Computed values

crystal, space group, case, method, mean separation of the defect's magnesium atom from 4 neighbouring nitrogen atoms [Å]
gallium(III) nitride (GaN), -, "Mg_{Ga}-Sc_{Ga} pair, q = -1, point group Cs", PBEsol at r2SCAN's lattice, 2.040
beta-Si3N4, P63/m, "Mg on Si's site next to Ti on Si's site, charge -2, C1 symmetry", PBEsol at r2SCAN's lattice, 1.945